Simulation summary

MnP-type NiSi (Pnma), Fe on Ni's site; DFT-r2SCAN (remark: not checked against measurements); algebraically smallest eigenvalue of Pij, the elastic dipole tensor (positive if the crystal expands): -2.3 eV; middle principal value of the elastic dipole tensor Pij (positive = expands the crystal): -2.2 eV; P1 (elastic dipole principal values ordered P1 ≥ P2 ≥ P3, positive for dilatation of the crystal): 1.8 eV
clean GaN(10-10), etch step *Ga + *NH2 + HF(g) → *Ga-F + NH3(g) (HF turning NH2 into NH3; once the site has reacted with 2 HF), 0.99 nm² cell; r2SCAN+rVV10 (remark: charges from the smooth valence density); Bader charge on the reacting N in the TS: -1.50 e; Bader charge on the reacting F in the TS: -0.75 e; Bader charge on the reacting H in the TS: 0.61 e
Mo3Si (Pm-3n), free-standing 0.55 nm diameter [100] nanowire, 8 atoms per repeat, as Mo6Si2, 300 K, current along the wire; DFT-r2SCAN (remark: not checked against measurements; magnetic here, unlike the bulk, perhaps spuriously); conductance in the ballistic limit: 1.65 G₀; ballistic conductance per unit area: 0.535 ×10¹⁵ S/m²; ballistic G/A as a fraction of the bulk value: 0.648; electrical conductivity normalized to the bulk value for the same constant relaxation time: 0.644; relative contribution of the majority spin channel to the total ballistic conductance: 40 %
H2O adsorbed on H-terminated Si(111), with one H on each top Si atom, coverage 0.87 per nm², intact; RPA+rSE@PBEsol//r2SCAN+rVV10 (remark: not checked against measurements); E_slab+ads − E_slab − E_ads,free: -0.11 eV
β-silicon nitride, O_N defect, on the N site with 3 Si neighbours at a mean 1.73 Å, net spin 0 μB at charge +1 and 1 μB at charge 0; HSE06 + one-dimensional multiphonon theory (remark: one charge is never the lowest (negative U); one vibration describes it poorly; such values missed their lab check badly, and real capture can be far faster); direct multiphonon-emission cross section for valence-band hole capture at 300 K, q = 0: 2.2e-21 cm²; direct multiphonon-emission cross section for valence-band hole capture at 150 K, q = 0: 9.8e-22 cm²; direct multiphonon-emission cross section for valence-band hole capture at 450 K, q = 0: 6.4e-21 cm²; nonradiative hole capture coefficient at 300 K, direct multiphonon emission, for a centre initially in charge state 0: 2.6e-14 cm³/s; local Arrhenius activation energy of the cross-section for capturing a hole at charge 0, near 300 K: 0.05 eV
bixbyite indium oxide, Ga_In–V_In complex, charge 0, spin 1/2, on the In site with 6 O at a mean 2.19 Å and the In site with 6 O at a mean 2.19 Å, about C1 symmetry, nucleus: Ga with 5 O at 1.88 to 2.12 Å, part of the defect, 3.3 Å from the atom with the most spin; PBEsol on HSE06 geometries (remark: the isotropic part lacks core polarization); gallium-69 contact hyperfine constant: -2.93 MHz; b(⁶⁹Ga) (axial hf term, A∥ = a + 2b): 0.27 MHz
5-layer stack of BN in Ab Bc Cb Bc Ab stacking, sites lettered from the bottom, anions in capitals; rev-vdW-DF2 (remark: not checked against measurements); a (fixed at the monolayer value): 2.509 Å; interlayer binding energy per unit area per interface: 21.21 meV Å⁻²; potential step (top vacuum minus bottom vacuum): 0.0 mV; 2D electric polarization along the upward surface normal: 0.000 pC/m
reaction [Sc(HO2)(H2O)5]²⁺ ⇌ [Sc(HO2)(OH)(H2O)4]⁺ + H⁺ in aqueous solution, ligand, in any protonation state: peroxide; PBE0-D3(BJ)/SMD//B3LYP-D4 with 12 explicit outer waters (remark: the same calculation in ωB97M-V/SMD missed its lab check; the method's mean absolute error on like measurements is 2.2 log units); pKa value at 25 °C: 1.5
one N atom on free-standing graphene with a six-atom hole (one ring) whose 6 rim atoms are replaced by N, where it lands; r2SCAN+rVV10; separation from the middle plane of the host sheet: 0.08 Å; q_Bader(N): 0.09 e; magnetic moment in the PAW sphere of N: 0.76 μB; shortest distance from the guest N to the sheet's N: 1.27 Å; largest atomic shift in the 2D host lattice: 0.08 Å; total spin moment Ms: 1 μ_B
a-In–Ga–Zn–O with cation ratio In:Ga:Zn = 1:3:2, In atom (bonded to 5 O at 2.08 to 2.20 Å), defect-free, quenched sample 5; HSE06 on r2SCAN geometries (remark: such values missed their lab check, which had only other elements; a learned potential made the glass); ¹¹⁵In quadrupolar coupling constant C_Q: -131 MHz
gas-phase oxidative addition of NH3 to MoBr4 to form MoH(NH2)Br4; CCSD(T)//ωB97X-D3(BJ) (remark: the same calculation in ωB97M-V missed its lab check on transition metals' reaction enthalpies); ΔrH(298 K): 85.4 kJ/mol
inward diffusion of H at the Cu(111) surface, the most weakly bound atom of an adsorbed layer of 15.8 H atoms/nm² (8 per cell), with the others left on the surface, from its most stable site on the surface to that up to 2.15 Å deep, no tunneling; BEEF-vdW + harmonic transition-state theory on rescaled rev-vdW-DF2 geometries and vibrations (remark: not checked against measurements); decimal logarithm of the rate constant k in reciprocal seconds at 200 °C: 8.5; decimal logarithm of the rate constant k in reciprocal seconds at 300 °C: 9.3; decimal logarithm of the rate constant k in reciprocal seconds at 400 °C: 9.9
bare (-111) surface of monoclinic ZrO2, C atom (bonded to H and 2 C) of intact adsorbed acetylacetone (enol), coverage 0.75 per nm²; r2SCAN on r2SCAN+rVV10 geometries (remark: at best metastable, as a reacted form is lower); C Bader charge (ground state): 0.06 e; Bader atomic charge q(C) in the core-hole final state, hole charge counted: -1.20 e; Bader electrons gained by the adsorbate upon core-hole creation (overestimates the charge transfer): 0.23
full-Heusler Ni2NbSn, r2SCAN structure; PBEsol + Boltzmann transport with a constant mean free path (remark: the same calculation in r2SCAN missed its lab check; the lattice has imaginary phonons at 295 K in one or more functionals); apparent carrier concentration from the magnitude of the mean Hall coefficient at 295 K: 1.86 ×10²² cm⁻³; Hall mobility at 295 K normalized to a 1 nm mean free path: 3.03 cm²/Vs
outward diffusion of F at the Al-terminated γ-TiAl(110) surface, indices of the four-atom cell, 1.5 F atoms/nm², from its most stable site 2.15 to 5 Å deep to that up to 2.15 Å deep; BEEF-vdW + harmonic transition-state theory on rescaled rev-vdW-DF2 geometries and vibrations (remark: not checked against measurements); decimal logarithm of the rate constant k in reciprocal seconds at 200 °C: 9.3; decimal logarithm of the rate constant k in reciprocal seconds at 300 °C: 9.9; decimal logarithm of the rate constant k in reciprocal seconds at 400 °C: 10.4
α-Al2O3(0001) bearing 15.3 bridging OH groups per nm², after uptake of 5.8 HF per nm², 1.37 nm² cell; rev-vdW-DF2//r2SCAN+rVV10 (remark: a rebuilt layer, which a real surface needn't reach); vacuum potential energy step change from the unmodified surface, relative to the deep-slab potential: 1.36 eV